DFT results

rev-vdW-DF2 predicts that the band of the rock of SiH3 bonded to Ge (4 modes per cell) at the reacting site after the step Si2H6(g) → SiH3* + SiH3* (at the two atoms of one dimer (bare Ge and bare Ge)) on H/Si(001)-(2×1) (fully covered apart from the reacting sites) (cell area 2.4 nm²) (remark: the product may have lower forms) has a harmonic vibrational frequency (intensity-weighted average) of 487 1/cm.

DFT (PBEsol) gives the band of the free N-H stretch of weakly hydrogen-bonded NH2 bonded to Hf and Si (one mode per cell) at the reacting site after the step N-H* + Hf(NEtMe)4 → N-Hf(NEtMe)3* + HNEtMe on alpha-cristobalite SiO2 (101) surface carrying 4.9 × 10¹⁴ NH2/cm² (cell area 1.6 nm²) (remark: such values missed their lab check in r2SCAN+rVV10; one of several forms of this termination; the product may have lower forms) a harmonic normal-mode frequency of 3333 1/cm.

rev-vdW-DF2 gives the band of the rock of CH3 bonded to O (2 modes per cell) at the reacting site after the step N-H* + Hf(MeCp)2Me(OMe) → N-Hf(MeCp)2(OMe)* + CH4 on β-Si3N4(0001) functionalized with NH2 at 6.0/nm² and NH at 6.0/nm² (cell area 1.5 nm²) (remark: such values missed their lab check in r2SCAN+rVV10; the product may have lower forms) a harmonic vibrational frequency (intensity-weighted average) of 1142 1/cm.